Computed values

bare a-HfO$_2$ modified by 2:1 F-for-O replacement (10.0/nm²), recoil ejection of HfF from the surface, single trajectory, E$_{recoil}$ = 18.36 eV, HfF with its bridging ligands kicked collectively along the outward normal, 3 Hf–O + 2 Hf–F + 1 F–Hf bonds to the surface, Hf depth 3.39 Å below the top atom, cell area 1.19 nm², 0 K, leaving fragment = kicked atoms + ligands still attached − any lost / r2SCAN molecular dynamics (remark: may be off, as the trajectory didn't conserve energy well; a learned potential made the glass) / rise of the departing fragment (at 13.82 fs): 0.57 Å / rise of the departing fragment (at 25.42 fs): 1.01 Å / rise of the departing fragment (at 41.31 fs): 1.53 Å / rise of the departing fragment (at 60.59 fs): 2.05 Å / rise of the departing fragment (at 80.94 fs): 2.56 Å / rise of the departing fragment (at 102.47 fs): 3.04 Å